Crystal	Space group	Case	Theory	Remark	Result	measured
Tutton salt Cs₂Cu(SO₄)₂·6H₂O	-	-	r²SCAN+U+rVV10	-	density 2.97 g/cm³; energy above competing phases -5 meV/atom	-
Cu₃MgV₄O₁₄	P1, No. 1	-	hybrid DFT (HSE06)	-	bulk modulus in HSE06 71 GPa; shear modulus in HSE06 33 GPa; Young's modulus in HSE06 85 GPa	-
Pd₂HfIn	Fm3̄m, No. 225	-	DFT (r2SCAN)	-	net moment 0.00 μB per atom	-
BaZnO₂ (011̄2)	P3₁21, No. 152	-	DFT (r2SCAN)	-	ionization potential 4.48 eV	-
Sc3RuSi3	Pnma	(103) surface	DFT (r2SCAN)	-	work function 3.80 eV	-
FeAlSi	P4mm, No. 99	-	DFT (r2SCAN)	-	net moment 0.00 μB per atom	-
KGdCuO₃	C2/m, No. 12	-	r²SCAN+U+rVV10	-	bulk modulus 93 GPa	-
Sr₂Nb₅O₉	P4/mmm, No. 123	-	derived from the RPA on formation and cohesion (on r²SCAN's orbitals)	-	formation energy per O atom by the RPA -4.84 eV	-
Ga2SnTe	I-42d	-	G₀W₀@HSE06 with spin-orbit coupling	-	inversion energy by G0W0 (negative if inverted) 0.64 eV; margin of the class by G0W0 0.64 eV	-
YMnAl	Imma	-	DFT (r2SCAN)	-	density 4.69 g/cm³; energy above competing phases -14 meV/atom; cohesive energy 4.03 eV/atom; states at Fermi level 0.79 per eV per atom	-
Chevrel phase LiMo6Se8	R-3	-	DFT (r2SCAN)	the magnetic order is undecided	net moment 0.04 μB per atom	-
antifluorite Rh₂As (100)	-	-	DFT (r2SCAN)	-	surface energy 1.77 J/m²	-
Hf2Mn3Ge	P63/mmc	(0001) surface	DFT (r2SCAN)	-	work function 3.77 eV	-
BaCaTe4	P4/nbm	-	DFT (r2SCAN)	-	bulk modulus 35 GPa	-
LaRh₃B₂ (112̄1)	P6/mmm, No. 191	-	DFT (r2SCAN)	-	work function 3.56 eV	-
ordered Mg₀.₂₅Cd₀.₇₅S	P4̄3m, No. 215	-	hybrid DFT (HSE06)	-	calculated band gap 2.70 eV	-
ordered In₀.₇₅Al₀.₂₅N	Cm, No. 8	-	hybrid DFT (HSE06)	-	calculated least direct gap 1.41 eV; calculated band gap with spin-orbit coupling 1.41 eV	-
Cu₅Cr₂O₁₀	P1̄, No. 2	-	DFT (r2SCAN)	-	calculated band gap 0.00 eV	-
CaIr₃Si₂	Imma, No. 74	-	DFT (r2SCAN)	-	density 11.59 g/cm³; energy above competing phases 27 meV/atom; cohesive energy 6.35 eV/atom; states at Fermi level 0.30 per eV per atom	-
CuZn₂GaTe₄	I4̄2m, No. 121	-	a learned potential, Reuss's bound at 300 K, on a structure that the potential relaxed and DFT didn't	-	Reuss bulk modulus at 300 K by a learned potential 52.7 GPa	-
ordered SiSe₀.₅S₀.₅	P2₁/m, No. 11	-	r²SCAN+rVV10	-	bulk modulus 38 GPa	-
half-Heusler TaRuSb	-	-	hybrid DFT (HSE06)	-	bulk modulus in HSE06 201 GPa; shear modulus in HSE06 84 GPa; Young's modulus in HSE06 222 GPa	-
Y2MnCrO6	P21/c	(010) surface	DFT (r2SCAN)	-	surface energy 1.53 J/m²	-
Ba4Zr3O10	I4/mmm	-	DFT (r2SCAN)	-	bulk modulus 138 GPa	-
NbMn₂NiP₂	Pmc2₁, No. 26	-	DFT (r2SCAN)	-	energy of formation -0.72 eV per atom	-
Cu2Ga2Te3Se	C2	(20-1) surface	r²SCAN+rVV10	-	surface energy 0.57 J/m²	-
Mg₃(BO₃)(OH)₂F	Pm, No. 6	-	hybrid DFT (HSE06)	-	calculated least direct gap 5.90 eV	-
Ta₂O₅	Pnma, No. 62	-	an optimally tuned hybrid with spin-orbit coupling	-	calculated band gap 5.35 eV	Ta2O5 (phase not stated): band gap = 3.9 eV
half-Heusler ScNiBi	-	-	DFT (r2SCAN)	-	shear modulus 61 GPa; Young's modulus 152 GPa	-
xenotime YPO₄	I4₁/amd, No. 141	gap: HSE06, wavelength: 589, thickness: 500	r²SCAN with independent particles and HSE06's gap	-	spread of the onset of absorption between polarisations 0.15 eV; absorption coefficient at 589 nm 0.00 per μm; limiting solar efficiency of a film 500 nm thick 0.0 %; electronic permittivity by independent particles 2.98; Abbe number 72.3	-
Ba3Si6O12N2	P-3	-	diffusion Monte Carlo on cohesion (with LDA's fixed nodes, against r²SCAN)	-	correction by diffusion Monte Carlo to the cohesive energy -0.02 eV per atom	-
perovskite ErCrO₃	-	-	r²SCAN+U	4f moments left out	net moment 0.00 μB per atom	-